DFT results

crystal, space group, case, theory, remark, result
IrSi, "Pnma, orthorhombic", "nickel interstitial migration, lattice parameters b < a < c", r2SCAN, -, Bader charge on Ni at the saddle point -0.27 e; Ni magnetic moment at the saddle point 0.33 Bohr magnetons; relaxation volume at the saddle point 11.2 Å^3; closest Ni-Si contact in the saddle-point configuration 2.11 Å; closest Ni-Ir contact in the saddle-point configuration 2.44 Å
Mo3Si, "Pm-3n, cubic", "vacancy-mediated nickel diffusion, substitutional on the Mo site, paired with V_Mo", r2SCAN, -, Bader charge on Ni at the saddle point -0.53 e; Ni magnetic moment at the saddle point 0 Bohr magnetons; relaxation volume at the saddle point -7.2 Å^3; closest Ni-Si contact in the saddle-point configuration 2.37 Å; closest Ni-Mo contact in the saddle-point configuration 2.45 Å
"clean (010) face of orthorhombic NiSi (Pnma, shortest axis b)", -, "surface Ni atom (bonded to 4 Si, and to I and Hf of the adsorbate; 0.2 Å above the adsorbate-free surface's top heavy atom) beside reacted HfI4 (split into HfI2 (on Ni and Si), I (on Ni) and I (on Si)), 0.89 nm⁻² coverage", r2SCAN on r2SCAN+rVV10 geometries, "the thin slab distorts; the surface is metastable, as it has a lower form; other products may be lower", Bader charge on Ni in the ground state -0.45 e; Bader charge of Ni with the core hole (hole charge included) -0.07 e
RhSi, "Pnma, orthorhombic", "vacancy-mediated nickel diffusion, Si-substitutional, in a pair with V_Si, axes chosen so that c > a > b", r2SCAN, -, QTAIM charge of Ni in the ground-state configuration 0.17 e; magnetic moment of the nickel atom in the minimum-energy configuration 1.06 Bohr magnetons; relaxation volume in the lowest-energy state -4.6 Å^3; shortest Ni-Si distance in the lowest-energy state 2.46 Å; shortest Ni-Rh distance in the lowest-energy state 2.52 Å
single interstitial Ni atom in a-MgAl2O4, -, "in charge state 0, mean value across supercells", r2SCAN, a learned potential made the glass, Bader charge of nickel (Ni) at the beginning of the diffusion hop -0.04 e; M_tot at the migration IS 0.0 Bohr magnetons; distance from Ni to its nearest atom at the start of migration 1.86 Å; lattice strain energy of the amorphous network before the migration jump 0.84 eV
Al3Nb, "I4/mmm, tetragonal", "vacancy-mediated nickel diffusion, substitutional on the Al site, paired with V_Al", r2SCAN, -, Bader charge on Ni at the saddle point -1.05 e; Ni magnetic moment at the saddle point 0.82 Bohr magnetons; relaxation volume at the saddle point -2.2 Å^3; closest Ni-Al contact in the saddle-point configuration 2.37 Å; closest Ni-Nb contact in the saddle-point configuration 2.57 Å
CNTi2, "I4_1/amd, tetragonal", "nickel interstitial migration, alloy with ordered site occupancies", r2SCAN, -, QTAIM charge of Ni in the ground-state configuration 0.20 e; magnetic moment of the nickel atom in the minimum-energy configuration 0 Bohr magnetons; relaxation volume in the lowest-energy state 16.0 Å^3; shortest Ni-C distance in the lowest-energy state 1.92 Å; shortest Ni-N distance in the lowest-energy state 1.92 Å; shortest Ni-Ti distance in the lowest-energy state 2.16 Å
single interstitial Ni atom in a-SiOCN:H with 11% H, -, "in charge state 0, mean value across supercells", r2SCAN, the glass is a bond-switching model, Bader charge of nickel (Ni) at the beginning of the diffusion hop -0.02 e; M_tot at the migration IS 0.0 Bohr magnetons; distance from Ni to its nearest atom at the start of migration 1.88 Å; lattice strain energy of the amorphous network before the migration jump 1.93 eV
single interstitial Ni atom in a-SrTiO3, -, "charge state +2, averaged over the lowest-energy site in each cell", r2SCAN, a learned potential made the glass, q_Bader(Ni) 1.19 e; total magnetic moment 2 Bohr magnetons